DFT results

HgAl4As4S (space group R3m) by DFT (PBEsol) => volume 23.2 Å³/atom
Si$_3$C (space group P$\bar{3}$m1, trigonal), uniaxial strain ∥ [11$\bar{2}$0]: +3% by vdW-DF2 => volume 16.2 Å³/atom
AsTe$_2$ (space group C2/m, monoclinic), applied [001]–[010] shear of +3% by DFT (LDA) => lowest q = 0 optical phonon frequency ν$_{opt}$ (minus sign if imaginary) 46.82 1/cm
Pb$_2$LaNbO$_6$ (space group I4/m, tetragonal) by DFT (PBEsol) => average electron effective mass 0.33 m0